Computed values

We ran PBE0-D3(BJ) on the gas-phase reaction Nb(tBu)Cl4 → NbCl4 + tBu and found that its Nb-L bond length in the reactant (L = leaving ligand, bound through C) is 2.167 Å, its total Wiberg-Mayer bond order to the leaving ligand is 0.84, its relaxed bond stiffness (inverse compliance) of the bond being cleaved is 139 N/m, its net Bader charge on the leaving group in the reactant is -0.20 e and its De (frozen fragment geometries) is 267 kJ/mol.